With PET-OMat-S (machine-learned potential), we obtain for Pd3Au [I4/mmm] (-2.25% biaxial strain in the (100) plane, other dimensions held) a frequency of the lowest Γ-point optical mode (negative values denote imaginary frequencies) of 128.7 cm⁻¹.

Calculations on Ba2LaTaO6 [R-3] (-3% biaxial strain in the (0001) plane) with r2SCAN meta-GGA yield a frequency of the lowest Γ-point optical mode (negative values denote imaginary frequencies) of -70.58 cm⁻¹, an average high-frequency dielectric constant of 4.312, a directionally averaged long-wavelength refractive index of 2.077 and an extraordinary minus ordinary refractive index of -0.017.

Calculations on Ti2PtPdGa2 [P-6m2, hexagonal] with PET-OMAD-S (machine-learned potential) yield a frequency of the lowest Γ-point optical mode (negative values denote imaginary frequencies) of 71.82 cm⁻¹.

Calculations on Pb3Hg5S6Se2 [P3m1, trigonal] (same cell size and shape as Cd3Hg5S6Se2) with PET-OMat-S (machine-learned potential) yield a frequency of the lowest Γ-point optical mode (negative values denote imaginary frequencies) of -37.58 cm⁻¹.

Calculations on TaAu [P4/nmm, tetragonal] with r2SCAN meta-GGA yield a frequency of the lowest Γ-point optical mode (negative values denote imaginary frequencies) of 47.10 cm⁻¹.

With MACE-MPA-0 (machine-learned potential), we obtain for CoHgC4N4Se3S [P1, triclinic] (same cell size and shape as CdHgC4N4Se3S) a frequency of the lowest Γ-point optical mode (negative values denote imaginary frequencies) of 23.86 cm⁻¹.

With HISS, we obtain for Mg2BiSbO6 [R-3, rhombohedral] a frequency of the lowest Γ-point optical mode (negative values denote imaginary frequencies) of 106.0 cm⁻¹.

Calculations on ordered GaP0.5Sb0.5 [R3m, rhombohedral] (ε_biax = +2.4% in the (0001) plane, all other strains zero) with MACE-MPA-0 (machine-learned potential) yield a frequency of the lowest Γ-point optical mode (negative values denote imaginary frequencies) of 39.48 cm⁻¹.

With DFT (PBEsol), we obtain for KRbAg2ZrTe4 [P2, monoclinic] a frequency of the lowest Γ-point optical mode (negative values denote imaginary frequencies) of 36.37 cm⁻¹.

With SevenNet-0 (machine-learned potential), we obtain for PdNiAuIn [Pmmm, orthorhombic] (-1% equibiaxial strain in (001)) (remark: doubtful: it relaxed to a cell whose proportions differ from the given one's by over 8%) a frequency of the lowest Γ-point optical mode (negative values denote imaginary frequencies) of 53.06 cm⁻¹.

Calculations on GaAl6P7 [R3m, rhombohedral] with PET-OMat-S (machine-learned potential) yield a frequency of the lowest Γ-point optical mode (negative values denote imaginary frequencies) of 52.29 cm⁻¹, a directionally averaged lattice thermal conductivity κ_L at 300 K of 47.62 W m-1 K-1, a 300 K lattice thermal conductivity (LTC) transverse to the c axis of 55.82 W m-1 K-1, a lattice contribution to the c-axis thermal conductivity at 300 K of 31.21 W m-1 K-1 and an average lattice thermal conductivity of the isotopically pure crystal at 300 K of 48.08 W m-1 K-1.

Calculations on ordered Bi2S0.5Se1.5Te [R3m, rhombohedral] with rVV10 yield a frequency of the lowest Γ-point optical mode (negative values denote imaginary frequencies) of 18.14 cm⁻¹.